Computed values

At the PET-MAD-S 1.6 (machine-learned potential) level, Y2RePt3Si4 (P-4m2, tetragonal) ((001)-plane biaxial strain: +1.5%) shows a strain energy per atom of 3.653 meV per atom and a mean in-plane stress σ_∥ (positive = tensile) of 2.349 GPa.

According to PBEsol, NaLaIn2I6 (R3, rhombohedral) (-1.5% strain applied along the [0001] axis) has an atomic volume of 42.8 A^3/atom.

At the rev-vdW-DF2 level, Sb2SSeTe (C2/m) (-2% biaxial strain in the (100) plane) shows a strain energy per atom of 6.320 meV per atom and a mean in-plane stress σ_∥ (positive = tensile) of -1.810 GPa.

At the vdW-DF3-opt1 level, W2CoRh (P1, triclinic) (P1 ordering, 50% unlike pairs) shows a DOS near E_F (about ±0.4 eV) of 0.834 states/eV per atom.